Calculated properties

| Crystal | Space group | Case | Theory | Remark | Ga 2p XPS chemical shift relative to the defect-free host [eV] | Initial-state Ga 2p binding-energy shift with respect to the pristine crystal [eV] | Screening contribution to the Ga 2p binding-energy shift with respect to the pristine crystal [eV] |
|---|---|---|---|---|---|---|---|
| InGaZnO4 | P2/m | Ga on Zn's site next to Li on Zn's site, Ga and Zn ordered in rows, charge 0, atom: Ga with 5 O at 1.88 to 2.13 Å, part of the defect | r2SCAN ΔSCF | such values missed their lab check, which had only other elements | 0.20 | 0.18 | 0.02 |